With r2SCAN meta-GGA, we obtain for Co4Cu3Ag3Al4 in P-1 a density of 7.838 g/cm³, a mean distance to the nearest neighbour of 2.477 Å, a lattice constant a of 4.591 Å, a lattice constant b of 5.605 Å, a lattice constant c of 7.889 Å and a mean distance from Ag to its 12 nearest neighbours of 2.706 Å.
With r2SCAN meta-GGA, we obtain for ordered Pb2BiI0.25Br0.75 in R-3m a density of 8.311 g/cm³, a mean distance to the nearest neighbour of 3.236 Å, a lattice constant a of 9.358 Å, a lattice constant c of 22.61 Å, a mean distance from I to its 6 nearest neighbours of 3.426 Å and a mean distance from Br to its 6 nearest neighbours of 3.388 Å.
With r2SCAN meta-GGA, we obtain for ordered CaGa2Sn0.25Ge0.75 in I4/mmm a density of 5.302 g/cm³, a mean distance to the nearest neighbour of 2.933 Å, a lattice constant a of 8.660 Å, a lattice constant c of 8.808 Å, a mean distance from Sn to its 12 nearest neighbours of 3.164 Å and a mean distance from Ge to its 12 nearest neighbours of 3.053 Å.
With HSE06+D3, we obtain for Al3In2GaSe6 in Cm a density of 4.407 g/cm³, a mean distance to the nearest neighbour of 2.461 Å, a lattice constant a of 19.93 Å, a lattice constant b of 3.820 Å, a lattice constant c of 8.755 Å and a β of the conventional cell of 105.1 °.
With DFT (PBEsol), we obtain for ordered Sn0.25Ge0.5Si0.25Te0.5S1.5 in P1 a density of 3.800 g/cm³, a mean distance to the nearest neighbour of 2.274 Å, a lattice constant a of 5.676 Å, a lattice constant b of 5.985 Å, a lattice constant c of 9.539 Å and a mean distance from Te to its 2 nearest neighbours of 2.593 Å.
With DFT (PBEsol), we obtain for ordered Ba0.5Sr0.5TiSn2O6 in I4mm a density of 6.307 g/cm³, a mean distance to the nearest neighbour of 2.088 Å, a lattice constant a of 5.630 Å, a lattice constant c of 16.41 Å, a mean distance from Ba to its 12 nearest neighbours of 2.826 Å and a mean distance from Sr to its 12 nearest neighbours of 2.811 Å.
Calculations on Ru2Cu3Al5 in C2/m with r2SCAN meta-GGA yield a density of 6.273 g/cm³, a mean distance to the nearest neighbour of 2.476 Å, a lattice constant a of 11.45 Å, a lattice constant b of 4.048 Å, a lattice constant c of 7.136 Å and a β of the conventional cell of 122.4 °.
With HSE06 hybrid DFT, we obtain for Al5GaPAs2Sb3 in Cm a density of 4.082 g/cm³, a mean distance to the nearest neighbour of 2.481 Å, a lattice constant a of 13.79 Å, a lattice constant b of 4.161 Å, a lattice constant c of 11.76 Å and a β of the conventional cell of 115.2 °.
Calculations on Ca3Ga2P4 in C2/c with HSE06 hybrid DFT yield a density of 3.167 g/cm³, a mean distance to the nearest neighbour of 2.531 Å, a lattice constant a of 12.64 Å, a lattice constant b of 9.864 Å, a lattice constant c of 6.453 Å and a β of the conventional cell of 90.97 °. In the lab, Ca3Ga2P4 (C2/c) shows a density of 3.174 g/cm³ (monoclinic, single crystal, 200 K, X-ray density).
Calculations on CdMgZn4O6 in Cm with r2SCAN meta-GGA yield a density of 5.447 g/cm³, a mean distance to the nearest neighbour of 1.982 Å, a lattice constant a of 12.06 Å, a lattice constant b of 3.293 Å, a lattice constant c of 7.832 Å and a β of the conventional cell of 104.3 °.
Calculations on BeZn3Se3S in R3m with HSE06 hybrid DFT yield a density of 4.754 g/cm³, a mean distance to the nearest neighbour of 2.278 Å, a lattice constant a of 7.779 Å, a lattice constant c of 9.482 Å, a mean distance from Se to its 4 nearest neighbours of 2.402 Å and a mean distance from S to its 4 nearest neighbours of 2.318 Å.
Calculations on ordered Hf0.625Ti0.375C in C2/m with r2SCAN meta-GGA yield a density of 9.547 g/cm³, a mean distance to the nearest neighbour of 2.288 Å, a lattice constant a of 11.04 Å, a lattice constant b of 6.367 Å, a lattice constant c of 5.602 Å and a β of the conventional cell of 90.04 °.
With DFT (PBEsol), we obtain for Cd6Te5Se in I222 a density of 6.554 g/cm³, a mean distance to the nearest neighbour of 2.764 Å, a lattice constant a of 4.511 Å, a lattice constant b of 7.695 Å, a lattice constant c of 20.31 Å and a mean distance from Te to its 4 nearest neighbours of 2.832 Å.
Calculations on ordered Hf0.5Zr3.5V3Fe3W2 in R3m with r2SCAN meta-GGA yield a density of 9.288 g/cm³, a mean distance to the nearest neighbour of 2.714 Å, a lattice constant a of 5.164 Å, a lattice constant c of 50.93 Å, a mean distance from Zr to its 16 nearest neighbours of 3.070 Å and a mean distance from Hf to its 16 nearest neighbours of 3.055 Å.
With r2SCAN meta-GGA, we obtain for LaSc3O6 in R3 a density of 4.801 g/cm³, a mean distance to the nearest neighbour of 2.103 Å, a lattice constant a of 5.552 Å, a lattice constant c of 14.37 Å, a mean distance from La to its 6 nearest neighbours of 2.494 Å and a mean distance from Sc to its 6 nearest neighbours of 2.134 Å.
With HSE06 hybrid DFT, we obtain for Ba8SiGeBr8 in P-1 a density of 3.827 g/cm³, a mean distance to the nearest neighbour of 3.269 Å, a lattice constant a of 8.493 Å, a lattice constant b of 9.677 Å, a lattice constant c of 10.62 Å and a mean distance from Si to its 6 nearest neighbours of 3.237 Å.
Calculations on Y6Cu2ZnAg3 in I4mm with r2SCAN meta-GGA yield a density of 6.424 g/cm³, a mean distance to the nearest neighbour of 3.057 Å, a mean distance from Zn to its 8 nearest neighbours of 3.102 Å and a mean distance from Ag to its 8 nearest neighbours of 3.122 Å.
Calculations on Ru3OsP2O10 in C2/m with r2SCAN meta-GGA yield a density of 6.450 g/cm³, a mean distance to the nearest neighbour of 1.733 Å, a lattice constant a of 13.74 Å, a lattice constant b of 5.392 Å, a lattice constant c of 5.405 Å and a β of the conventional cell of 113.1 °.
Calculations on Ti3VPd8 in C2/m with r2SCAN meta-GGA yield a density of 9.676 g/cm³, a mean distance to the nearest neighbour of 2.668 Å, a lattice constant a of 9.489 Å, a lattice constant b of 8.543 Å, a lattice constant c of 4.630 Å and a β of the conventional cell of 107.0 °.
Calculations on Rb2InBiBrCl5 in P1 with HSE06 hybrid DFT yield a density of 3.366 g/cm³, a mean distance to the nearest neighbour of 2.888 Å, a lattice constant a of 8.087 Å, a lattice constant b of 7.879 Å, a lattice constant c of 8.134 Å and a mean distance from Cl to its nearest neighbour of 2.718 Å.
Calculations on ordered Pb2MgGeSe0.5S3.5 in Fmm2 with HSE06 hybrid DFT yield a density of 5.972 g/cm³, a mean distance to the nearest neighbour of 2.707 Å, a lattice constant a of 7.886 Å, a lattice constant b of 11.47 Å, a lattice constant c of 16.30 Å and a mean distance from S to its 6 nearest neighbours of 2.851 Å.
Calculations on VSn2TaTe8 in P2/m with r2SCAN+D3(BJ) yield a density of 6.997 g/cm³, a mean distance to the nearest neighbour of 2.799 Å, a lattice constant a of 7.374 Å, a lattice constant b of 3.822 Å, a lattice constant c of 12.57 Å and a β of the conventional cell of 93.23 °.
Calculations on CdPb3SSeTe2 in Fmmm with r2SCAN meta-GGA yield a density of 7.273 g/cm³, a mean distance to the nearest neighbour of 2.848 Å, a lattice constant a of 9.116 Å, a lattice constant b of 11.96 Å, a lattice constant c of 18.44 Å and a mean distance from Pb to its 6 nearest neighbours of 3.179 Å.
Calculations on ordered SrCuInSe2.5S0.5 in Cm with r2SCAN meta-GGA yield a density of 5.658 g/cm³, a mean distance to the nearest neighbour of 2.588 Å, a lattice constant a of 13.13 Å, a lattice constant b of 4.020 Å, a lattice constant c of 10.68 Å and a β of the conventional cell of 93.49 °.
Calculations on Sr3Al3SiGeNbO14 in P3 with r2SCAN meta-GGA yield a density of 4.230 g/cm³, a mean distance to the nearest neighbour of 1.835 Å, a lattice constant a of 8.284 Å, a lattice constant c of 5.029 Å, a mean distance from Ge to its 4 nearest neighbours of 1.754 Å and a mean distance from Si to its 4 nearest neighbours of 1.634 Å.
Calculations on ScInSi2O7 in Imma with r2SCAN meta-GGA yield a density of 5.284 g/cm³, a mean distance to the nearest neighbour of 1.852 Å, a lattice constant a of 6.584 Å, a lattice constant b of 6.690 Å, a lattice constant c of 9.358 Å and a mean distance from In to its 2 nearest neighbours of 2.044 Å.
With DFT (PBEsol), we obtain for Fe5Co3 in Im-3m a density of 8.614 g/cm³, a mean distance to the nearest neighbour of 2.426 Å, a lattice constant a of 5.602 Å and a mean distance from Co to its 8 nearest neighbours of 2.426 Å.
With HSE06 hybrid DFT, we obtain for ordered Li0.5Na0.5PbBr2Cl in P1 a density of 4.500 g/cm³, a mean distance to the nearest neighbour of 2.720 Å, a lattice constant a of 7.350 Å, a lattice constant b of 7.320 Å, a lattice constant c of 7.791 Å and a mean distance from Cl to its 4 nearest neighbours of 2.900 Å.
With r2SCAN meta-GGA, we obtain for La2CrFeB8 in Amm2 a density of 6.042 g/cm³, a mean distance to the nearest neighbour of 1.998 Å, a lattice constant a of 3.565 Å, a lattice constant b of 9.580 Å, a lattice constant c of 7.598 Å and a mean distance from Cr to its 11 nearest neighbours of 2.350 Å.
With r2SCAN+D3(BJ), we obtain for Pd4Te3SeI8 in Cm a density of 6.509 g/cm³, a mean distance to the nearest neighbour of 2.721 Å, a lattice constant a of 13.95 Å, a lattice constant b of 7.977 Å, a lattice constant c of 9.356 Å and a β of the conventional cell of 111.2 °.
With HSE06 hybrid DFT, we obtain for ordered Pb2SnMgTe1.5S2.5 in P1 a density of 5.870 g/cm³, a mean distance to the nearest neighbour of 2.680 Å, a lattice constant a of 7.636 Å, a lattice constant b of 8.650 Å, a lattice constant c of 8.716 Å and a mean distance from Te to its 6 nearest neighbours of 3.157 Å.
Calculations on Cr8Co in I4/mmm with DFT (PBEsol) yield a density of 7.891 g/cm³, a mean distance to the nearest neighbour of 2.416 Å, a lattice constant a of 8.419 Å, a lattice constant c of 2.820 Å and a mean distance from Cr to its 12 nearest neighbours of 2.555 Å.